According to HSE06 with spin-orbit coupling where it matters, averaged at 300 K, over all directions, monoclinic ZnCu₂SiSe₃S (Cm, monoclinic) has a HSE06 mean hole effective mass mh* of 0.64 m0.

According to r2SCAN meta-GGA, orthorhombic ZrRh₂Si (Cmcm, orthorhombic) has an average volume per atom of 15.3 Å³/atom.

According to r2SCAN meta-GGA, tetragonal BeZn₄S₅ (I4̄, tetragonal) has a bulk modulus B of 82 GPa.

According to DD-r²SCANH with spin-orbit coupling, tetragonal Rb₂SeCl₄ (I4/mmm, tetragonal) has a calculated energy gap of 5.11 eV.

According to the study of adsorption in HSE06+D4 (starting from r²SCAN's structures), the (011̄5) palmierite-type Nb₂Ba₃O₈ surface (R3̄m, rhombohedral) has an energy of adsorption of CO from the D4-corrected HSE06 hybrid functional of -0.29 eV.

According to r2SCAN meta-GGA, pyroxene-type GaBiO₃ (remark: without LO-TO splitting) has a maximum zone-center phonon frequency (no LO-TO splitting) of 729 cm^-1.

According to r2SCAN meta-GGA, CrAu5 (Cmmm) has an average volume per atom of 17.2 Å³/atom.

According to r²SCAN+U, CaTiMo(AsO4)3 (R3c) has an average volume per atom of 14.6 Å³/atom.

At the r2SCAN meta-GGA level, NiIr2 (Immm) shows an average volume per atom of 13.0 Å³/atom.

At the DFT (PBEsol) level, the (213̄0) WC-type ZrSe surface (P6̄m2, hexagonal) shows a γ_surf of 1.70 J/m².

According to r2SCAN meta-GGA, the (112̄0) hexagonal Ir₃Ru₄ surface (P6₃/m, hexagonal) has an electron work function of 4.86 eV.

At the r2SCAN meta-GGA level, orthorhombic potassium calcium bromide (KCaBr₃) (Pnma, orthorhombic) shows an average volume per atom of 33.3 Å³/atom.

At the r2SCAN meta-GGA level, hexagonal Ir₃MnY₂ (P6₃/mmc, hexagonal) shows a shear modulus μ of 62 GPa and an elastic modulus (E) of 167 GPa.

According to r²SCAN+U, monoclinic MoY₂O₆ has a shear modulus μ of 57 GPa and an elastic modulus (E) of 149 GPa.

At the r2SCAN meta-GGA level, a (201̄) slab of monoclinic sodium trivanadate (NaV₃O₈) (P2₁/m, monoclinic) shows a γ_surf of 0.43 J/m².

At the r2SCAN meta-GGA level, hexagonal RuScSi (P6̄2m, hexagonal) shows a formation energy from the elements of -0.97 eV atom⁻¹.

At the r2SCAN meta-GGA level, the (111̄) monoclinic Fe₁₃Ge₂ surface (C2/m, monoclinic) shows a γ_surf of 2.42 J/m².

At the HSE06 hybrid DFT level, monoclinic Al₄Ga₂O₉ (C2/m, monoclinic) shows a calculated direct band gap of 5.65 eV, a calculated electronic band gap Eg with SOC included of 5.55 eV, a ρ of 4.48 g/cc and an E_hull (compound itself excluded from the hull) of 9 meV/atom.

At the r²SCAN, from the Fermi surface level, orthorhombic Ir₂Si (Pnma, orthorhombic) shows an average unscreened plasma frequency of 3.18 eV.

At the r2SCAN meta-GGA level, orthorhombic ZnRh₃Mg₂ (Cmmm, orthorhombic) shows a formation energy from the elements of -0.46 eV atom⁻¹.

According to r2SCAN meta-GGA, the (100) tetragonal Ti₃CaN₄ surface (I4/mmm, tetragonal) has a r2SCAN molecular adsorption energy of CH₄ of -0.14 eV.

At the r²SCAN+D4 level, a neutral Te vacancy in Ga2GeTe2 (P3m1) (Te-rich) shows a defect formation energy of 2.88 eV.

At the r2SCAN meta-GGA level, Y6Bi17MoO36 (P1) shows a ρ of 7.63 g/cc, an E_hull (compound itself excluded from the hull) of 118 meV/atom and an E_coh of 4.74 eV atom⁻¹.

At the r2SCAN meta-GGA level, the (101̄) triclinic Zr₁₅FePb₁₆O₄₈ surface (P1, triclinic) (remark: may be polar) shows a γ_surf of 1.03 J/m².

At the r²SCAN+rVV10 level, rhombohedral TlHg₆ (R3̄, rhombohedral) shows a formation energy from the elements of -0.03 eV atom⁻¹.

According to r2SCAN meta-GGA, the (10-10) surface of NiAs-type CuSn (P63/mmc) has a r2SCAN molecular adsorption energy of H₂O of -0.20 eV.

According to r²SCAN+U, rhombohedral VY₃O₆ (R3̄, rhombohedral) has a Gibbs free energy of OH adsorption of -0.52 eV.

At the r2SCAN meta-GGA level, the (100) triclinic PtICl surface (P1̄, triclinic) shows an IP of 6.03 eV.

According to r²SCAN+rVV10, tetragonal Y₅CS₄ (I4/m, tetragonal) has a ρ of 4.82 g/cc, an E_hull (compound itself excluded from the hull) of 20 meV/atom, an E_coh of 6.21 eV atom⁻¹ and a D(EF) of 0.35 per eV per atom.

According to HSE06 hybrid DFT, antifluorite dimagnesium carbide has a net magnetic moment μ of 0.00 μB/atom.

According to G0W0 from r²SCAN (with r²SCAN's spin-orbit coupling added), monoclinic SrP₃ (C2/m, monoclinic) has a calculated spin-orbit-corrected G0W0 minimum direct gap of 1.70 eV and a calculated G₀W₀+SOC gap difference Eg(direct) − Eg(fundamental) of 0.36 eV.

At the r2SCAN meta-GGA level, orthorhombic Fe₂WB₄ (Immm, orthorhombic) shows a bulk modulus B of 270 GPa.